First-principles data

r²SCAN+rVV10 predicts that LaYO2Te (100) [I4mm] (d_slab = 6.0 Å) has a surface energy of 1.45 J/m².
DFT (r2SCAN) gives the (001) surface of alpha-cristobalite BeF2 [P41212] (6.6 Å film) an electron affinity of 1.79 eV.
MS2 predicts that VCrIrSi [F-43m] has a density of states within about 0.4 eV of the Fermi level of 0.358 states/eV per atom.
hybrid DFT (HSE06) gives the neutral Hf vacancy (site 1 of 3) in Hf2TiN2O3 [Amm2] (48-atom simulation cell, with respect to the elemental phases) (remark: doubtful: two programs disagree under PBEsol) a formation energy of 13.24 eV.
MS-B86bl predicts that TiTaNbIr (110) [F-43m] (d_slab = 6.7 Å) has a work function of 4.32 eV.
DFT (r2SCAN) predicts that Pt5Pd [P4/mmm] has a density of states within about 0.2 eV of the Fermi level of 1.773 states/eV per atom.
BEEF-vdW gives Co2Cu4AgAl [Pmm2] a density of states within about 0.4 eV of the Fermi level of 0.775 states/eV per atom and a largest spin moment on one atom of 1.471 μB.
DFT (r2SCAN) gives V8Sn [I4/mmm] a density of states within about 0.4 eV of the Fermi level of 1.147 states/eV per atom.
DFT (r2SCAN) predicts that Pd substituting for Au (next to 8 Au and 4 Cu) in Au4Cu [I4/mmm] (1-in-20 replacement) has a lattice constant a of 2.876 Å, a lattice constant c of 19.59 Å, a mean distance from the doped site to its 12 nearest neighbours of 2.805 Å and a change in volume per atom of -0.809 %.
GW (G0W0@r²SCAN) predicts that K2SnBr4 [C2/m] has a calculated smallest direct gap of 4.228 eV.
DFT (LDA) predicts that h-gallium monotelluride has a density of states within about 0.4 eV of the Fermi level of 0.042 states/eV per atom.
vdW-DF-cx predicts that TaNb2W3 (101) [P4/mmm] (d_slab = 12.2 Å) (remark: doubtful: it includes the strain energy of another functional's geometry) has a surface energy of 3.69 J/m².
hybrid DFT (HSE06) gives KLiTlSb [R3m] a volume of 32.9 Å³ per atom.
mTASK predicts that a 2D form of Sb4S2SeTe3 [Cm] (1-layer slab) (remark: doubtful) has an electron affinity of 4.56 eV.
MS0 predicts that neutral interstitial Zr in Zr2S3 [P-31c] (Zr-rich limit, 40-atom supercell) (remark: doubtful: it includes the strain energy of another functional's geometry) has a formation energy of -0.36 eV.
vdW-DF-cx gives Ba2LaRh (100) [P4/nmm] (d_slab = 10.2 Å) (remark: doubtful: it includes the strain energy of another functional's geometry) a surface energy of 0.84 J/m².
DFT (PBEsol) predicts that MgPd7Te2 [Fmmm] has a density of states within about 0.4 eV of the Fermi level of 0.438 states/eV per atom.
r²SCAN+rVV10 gives N substituting for Ge (site 1 of 2) in Ge3Si5 [I-42m] (1 in 12) a substitution energy of 1.48 eV.
DFT (r2SCAN) gives Co substituting for Fe in V3Fe [Pm-3n] (1-in-8 replacement) a lattice constant a of 4.615 Å, a mean distance from the doped site to its 12 nearest neighbours of 2.587 Å and a change in volume per atom of 0.018 %.
hybrid DFT (HSE06) predicts that neutral Zr on the Hf site (5-fold site) in a sheet of Hf4ZrS8Te2 (calculated in a cell of 30 atoms) has an electron affinity of 4.84 eV.
PET-MAD-S 1.6+D3(BJ) (machine-learned potential) predicts that Cd5S2Se3 [R3m] has a volume of 26.9 Å³ per atom.
DFT (r2SCAN) predicts that a 2D form of Hf3ZrTiSe9Cl (dopant pair: middle) has a density of states within about 0.4 eV of the Fermi level of 0.347 states/eV per atom.
hybrid DFT (HSE06) gives Ir4Bi4Te3S [R3] a formation energy of -0.38 eV per atom.
WC predicts that K5LiSbAs [R3m] has a volume of 34.8 Å³ per atom.
PBEsol+U gives the (010) facet of nickel(II) metavanadate (NiV2O6) [Amm2] (d_slab = 8.0 Å) a calculated band gap of 0.76 eV.
LAK predicts that neutral Cu at an interstitial site in RaCoTeO6 [P312] (calculated in a cell of 27 atoms) has a density of states within about 0.4 eV of the Fermi level of 0.249 states/eV per atom, a spin polarisation near the Fermi level of 65.67 %, a net spin moment of the cell of 10 μB and a largest spin moment on one atom of 2.754 μB.
r²SCAN+rVV10 predicts that CaCo4Sn6 (001) [I-42m] (d_slab = 9.3 Å) has a work function of 4.73 eV.
hybrid DFT (HSE06) predicts that S substituting for O (site 1 of 4) in Nb2TiVO8 [Imm2] (1 in 24) has a density of states within about 0.4 eV of the Fermi level of 0.089 states/eV per atom, a spin polarisation near the Fermi level of 58.39 %, a net spin moment of the cell of 9 μB and a largest spin moment on one atom of 2.084 μB.
DFT (r2SCAN) predicts that the (10-10) surface of PdNi2Au3Sn6 [P-3m1] (3.6 Å film) has a surface energy of 0.81 J/m².
hybrid DFT (HSE06) gives Sc2Co2RhSn2 [Cm] a volume of 16.7 Å³ per atom.
DFT (PBEsol) predicts that Fe substituting for Ni (site 2 of 2) in TiNi6Zn [P4/mmm] (1-in-24 replacement) has a density of states within about 0.4 eV of the Fermi level of 0.880 states/eV per atom, a spin polarisation near the Fermi level of -25.48 %, a net spin moment of the cell of 6.396 μB and a largest spin moment on one atom of 2.551 μB.
TM predicts that a neutral Sb vacancy (site 2 of 2) in Ga7As5Sb2 [P1] (28-atom cell, from the pure elements) (remark: doubtful: it includes the strain energy of another functional's geometry) has a formation energy of 2.70 eV.